{"compound": "rutile tin dioxide", "system": "Pd incorporated on the Sn sublattice (Pd_Sn)", "method": "DD-RSH-CAM", "shortest Pd–O separation, defect charge +2 [Å]": 1.93, "Pd displacement from the ideal lattice site, charge state +2 [Å]": 0.10, "shortest Pd–O separation, defect charge +1 [Å]": 1.94, "Pd displacement from the ideal lattice site, charge state +1 [Å]": 0.08, "shortest Pd–O separation, defect charge 0 [Å]": 2.00, "Pd displacement from the ideal lattice site, charge state 0 [Å]": 0.00}
{"compound": "disilicon dinitride oxide (Si2ON2)", "space_group": "No. 36", "system": "Pd incorporated on the Si sublattice (Pd_Si)", "method": "r²SCAN", "shortest Pd–O separation, defect charge +2 [Å]": 1.86, "Pd displacement from the ideal lattice site, charge state +2 [Å]": 0.20, "shortest Pd–O separation, defect charge +1 [Å]": 1.90, "Pd displacement from the ideal lattice site, charge state +1 [Å]": 0.28, "shortest Pd–N separation, defect charge -1 [Å]": 1.97, "Pd displacement from the ideal lattice site, charge state -1 [Å]": 0.45}
{"compound": "ZrO2", "space_group": "Pca21", "system": "Pd on Zr's site", "method": "HSE", "shortest Pd–O separation, defect charge -1 [Å]": 2.02, "Pd displacement from the ideal lattice site, charge state -1 [Å]": 0.30, "shortest Pd–O separation, defect charge -2 [Å]": 2.01, "Pd displacement from the ideal lattice site, charge state -2 [Å]": 0.30, "shortest Pd–O separation, defect charge -3 [Å]": 2.13, "Pd displacement from the ideal lattice site, charge state -3 [Å]": 0.41}